ordered AlSe0.625S0.375 [No. 156], neutral point defect V_Al (site 5 of 8), periodic cell with 48 atoms
functional: PBE+D3(BJ)
average outward movement of the atoms coordinating the defect site: -0.673 Å
maximum host-atom displacement: 1.240 Å

ordered Ge2.5Si0.5N4 [No. 216], neutral point defect V_N (next to 4 Ge), supercell size: 28 atoms, reference: pure elements
functional: MACE-MPA-0 (machine-learned potential)
E_form: 2.06 eV

TaSiC2 [No. 156], neutral point defect Si_Ta (site 3 of 3), periodic cell with 36 atoms
functional: DFT (PBE)
average outward movement of the atoms coordinating the defect site: -0.170 Å
maximum host-atom displacement: 0.435 Å

bct tin (1 0 0) [No. 139], 11.9 Å thick
functional: DFT (PBEsol)
E_vac − E_F: 4.23 eV
measured: Sn (I41/amd): work function = 4.4 eV ((100) face)

RuCoNi3Al5 [Amm2]
functional: SCAN
net magnetic moment μ: 0.17 μ_B/atom

Mg2TiSn3O10 [No. 8]
functional: SevenNet-l3i5 (machine-learned potential)
B_0: 135 GPa

ordered InTe0.25Se0.25S0.5 [No. 156], neutral point defect V_Te, supercell size: 32 atoms, reference: pure elements
functional: DFT-LDA
remark: doubtful: it includes the strain energy of another functional's geometry
E_form: 1.59 eV

SiWO4 [No. 115]
functional: rev-vdW-DF2
DOS within ~0.4 eV of E_F: 0.412 states/eV per atom

V3Ga [Cmmm], (010) surface, 6.2 Å film
functional: r2SCAN+rVV10
DOS within ~0.2 eV of E_F: 1.107 states/eV per atom

Sn2SeTe [R-3m], (11-20) surface, 4.3 Å film
functional: DFT (PBEsol)
mean nearest-neighbor separation: 2.793 Å
z_max − z_min of the slab's atomic positions: 2.082 Å
minimum interatomic distance: 2.741 Å

ordered PtSe1.75Te0.25 [No. 8], sheet, layer count 1
functional: PBE+D3(BJ)
mean nearest-neighbor separation: 2.531 Å
z_max − z_min of the atomic positions: 7.763 Å
lattice constant a: 3.773 Å
lattice constant b: 6.529 Å

HfSe2 (hafnium diselenide), sheet
functional: DFT (PBEsol)
E_vac − E_CBM: 5.03 eV

CdI2-type magnesium bromide [No. 164], point defect S_Br, biaxial ε_∥ = -0.5% on (0001), doping level 1/18
functional: MACE-MPA-0+D3(BJ) (machine-learned potential)
substitution energy E_sub: 1.68 eV

TiTaN2 [No. 164], neutral point defect Ti_Ta, supercell size: 36 atoms, reference: pure elements
functional: MACE-MPA-0 (machine-learned potential)
E_form: -1.11 eV

CdZn4S5 [I-4m2]
functional: Stillinger-Weber (force field)
min. optical phonon freq. at Γ (imag. as negative): 55.95 1/cm

ScVAs2Br2 [No. 6], sheet, 2-layer slab
functional: DFT-LDA
calculated band gap: 0.53 eV

PbSnO2 [I-4m2], neutral O vacancy (site 3 of 4), 32-atom cell, from the pure elements
functional: MACE-MPA-0 (machine-learned potential)
remark: doubtful: it includes the strain energy of another functional's geometry
E_form: 3.32 eV

Ni [Fm-3m], (001) surface, 8.7 Å film
functional: DFT (PBE)
remark: doubtful: it includes the strain energy of another functional's geometry
surface energy per unit area: 2.25 J m-2
measured: Ni (Fm-3m): mean surface energy = 2.28 J/m²

TiW2MoSe4Te3S [No. 6]
functional: SCAN
remark: doubtful: it includes the strain energy of another functional's geometry
formation energy per atom: -0.50 eV/atom

AlBN2, (11-20) film, parent-cubic {110} orientation, thickness of about 7 Å, with replacement of the outermost aluminum by arsenic
functional: DFT-LDA
VBM depth below vacuum: 5.66 eV

diamond cubic Si [Fd-3m], (111) surface, 15.8 Å film, hydrogen-capped
functional: HSEsol
VBM depth below vacuum: 5.14 eV

Pt4Se4Te3S [P3m1]
functional: vdW-DF2
calculated band gap: 0.00 eV

Cr2ICl2Br3, sheet
functional: DFT (PBE)
remark: doubtful: the cell and its end members may not have kept one structure
ΔE_mix vs. isostructural 2D Cr2Cl3Br3 and 2D Cr2I3Br3: -1.908 meV per atom

W3MoSi8 [Immm], (010) surface, 7.9 Å film
functional: DFT (PBE)
DOS within ~0.2 eV of E_F: 0.631 states/eV per atom